DFT results

When Cu(001) on Sr-ended SrHfO3(010) (orthorhombic perovskite structure) is calculated with r2SCAN+rVV10 (remark: this method failed a lab check: a work of adhesion's change between two substrates), the work of separation is 0.95 J/m², the work of adhesion (at most twice the metal's surface energy) is 0.95 J/m² and the contact angle is 122 degrees.
We ran r2SCAN+rVV10 on Fm-3m vanadium nitride (100) covered by Fm-3m strontium fluoride (111) (remark: this method missed its lab check) and found that its static permittivity of the film along the normal is 6.39.
We ran r2SCAN+rVV10 on a bilayer of HfSe3 (remark: this method failed a lab check: work of separation) and found that its work of separation is 0.331 J/m².
We ran r2SCAN+rVV10 on the bixbyite-structured scandium oxide (110)–calcium(111) interface (remark: this method failed a lab check: a work of adhesion's change between two substrates) and found that its work of separation is 1.17 J/m² and its work of adhesion (at most twice the metal's surface energy) is 1.12 J/m².